Computed values

Al₂Mg₂₈CuAgO₃₂ (Cmmm) by r2SCANh → computed Eg^SOC 2.23 eV, mass per unit volume 3.94 g/cm^3, decomposition energy (negative if stable) 71 meV/atom
Co₂GaGe (cobalt gallium germanide) (Fm3̄m) by r2SCAN → minimum anti-site pair energy -0.02 eV
BiGaS3 (Ama2) by HSE06+D3 → net spin moment 0.00 Bohr magnetons per atom
SnZnSbP (I2₁2₁2₁) by r2SCAN → E_f -0.14 eV/atom
intermetallic SrPd₂Ga₃ (Cmcm) by r2SCAN → elastic shear modulus 25 GPa, Young's modulus (Y) 68 GPa
Sc₇PdB₂₄O₄₈ (P1) by r2SCAN → mass per unit volume 2.66 g/cm^3, decomposition energy (negative if stable) 53 meV/atom, cohesive energy 6.72 eV/atom
Mg₂HgSe₃ (magnesium mercury selenide) (Cc) by HSE06 → computed smallest direct gap 2.15 eV
intermetallic Ti₂NbBi (P4₂/mmc) by r2SCAN → net spin moment 0.44 Bohr magnetons per atom
CaGa₄O₇ (calcium gallium oxide) (C2/c) by r2SCAN+rVV10 → elastic shear modulus 35 GPa, Young's modulus (Y) 95 GPa
ZnMgSi₂As₄ (I4̄) by HSEsol → net spin moment 0.00 Bohr magnetons per atom
NaCuMg28Al2O32 (Cmmm) by r2SCANh → net spin moment 0.00 Bohr magnetons per atom
Ca₂Ge₇O₁₆ (P4̄b2) by DD-r2SCANH with spin-orbit coupling → computed band gap 6.73 eV [lab value: optical gap 5.5 eV (powder, diffuse reflectance)]